Ir self-diffusion along the Σ5 (001) twist grain boundary in fcc Ir was studied in r2SCAN meta-GGA (remark: this method missed its lab check), where its E$_m$(V_Ir) along [310] equals 1.15 eV and its E$_m$(V_Ir) along [$\bar{1}$30] equals 1.15 eV.
Within PBE0-D3(BJ)//ωB97X-D3(BJ), the F-loss channel forming TiF$_3$⁻ in DEA to gaseous TiF$_4$ (remark: not checked against measurements) is found to have a thermodynamic threshold energy at 0 K of 4.70 eV.
Within r2SCAN meta-GGA, an O atom (bonded to 1 In and 2 Zn; 1.57 Å from the defect) at interstitial H (charge +1; as a hydroxyl; nearest metals Zn at 2.3 Å, Zn at 2.3 Å, Zn at 2.6 Å, Zn at 2.6 Å and In at 2.8 Å) in InGaZnO$_4$ in the amorphous state (remark: such values missed their lab check; a learned potential made the glass) is found to have a NQCC C_Q for ¹⁷O of 4.37 MHz and a quadrupole asymmetry parameter η of 0.55.
a bilayer of GaSe-type In2SSe (Se-In-In-S from the bottom) on InSe with its upper layer shifted 5/12 of the cell's long diagonal from AbbA AbbA stacking (sites lettered from the bottom, anions in capitals, strained to a common lattice, AbbA BccB is at 1/3) was studied in r2SCAN+rVV10 (remark: not checked against measurements), where its sliding energy measured from the AbbA BccB registry equals 9.97 meV per unit cell, its vertical separation between the closest atomic planes of neighboring layers equals 3.214 angstrom and its potential step ΔV (upper minus lower vacuum) equals -177.1 mV.
Within r2SCAN meta-GGA, an excess Ta atom in non-crystalline Ta$_{50}$Si$_{20}$N$_{30}$ (relaxed from the largest voids, mean over sites) (remark: not checked against measurements; a learned potential made the glass) is found to have an E$_{sol}$ (ref. bulk Ta) of 0.04 eV.
Diffusion of nitrogen-site tin via nitrogen vacancies in TiAlN$_2$ (I4$_1$/amd) (an ordered alloy) was studied in optB86b-vdW on r2SCAN geometries (remark: the same calculation in r2SCAN missed its lab check; diffusion in real samples may be far faster), where its diffusion activation energy at the equilibrium vacancy concentration, N$_2$ reference equals 6.09 eV.
SrPdIn (Pnma) (r2SCAN structure, axes b < a < c) was studied in r2SCAN + Boltzmann transport with a constant relaxation time (remark: this method missed its lab check on Hall coefficients for a constant mean free path; so anisotropic that a polycrystal's value can lie far from the mean), where its ordinary low-field Hall coefficient R$_H$ for B ∥ a at 295 K (negative for electrons) equals 2.90 ×10⁻¹⁰ m³/C, its ordinary R$_H$ (B ∥ b, B → 0, 295 K) equals -0.973 ×10⁻¹⁰ m³/C, its ordinary weak-field Hall coefficient at 295 K with the field along the c axis (negative for electron-like carriers) equals 2.20 ×10⁻¹⁰ m³/C and its directional mean of the ordinary Hall coefficient for ω$_{cτ}$ ≪ 1 at 295 K (R$_H$ < 0 for electrons) equals 1.38 ×10⁻¹⁰ m³/C.
The (5 4 $\bar{1}$) surface plane of W (Im$\bar{3}$m) (unreconstructed, vicinal to (110)) was studied in LDA on rescaled PBEsol geometries (remark: not checked against measurements), where its surface energy σ equals 3.84 J m⁻².